DFT results

HSE06 hybrid DFT predicts that Zr2O(PO4)2 in Cmce has a computed E_g (direct) of 6.19 eV and a computed E_g (with SOC) of 6.06 eV.

HSE06 hybrid DFT gives Cu2ZnSiTe3S in P1 a computed E_g (direct) of 1.74 eV, a crystal density of 5.37 g/cm3 and an energy relative to competing phases of 29 meV per atom.